Computed values

## Ti on Si's site near the interface of pseudomorphic Si0.75Ge0.25 on Si(001), 2.0 Å into the Si from interface 1, at a site bonded to 4 Si
TASK results
remark: one site in one model; shallow levels aren't counted
stable charge state at the VBM of Si0.75Ge0.25: 0.00 e
equilibrium charge state with E_F at the conduction band edge of Si0.75Ge0.25: -1 e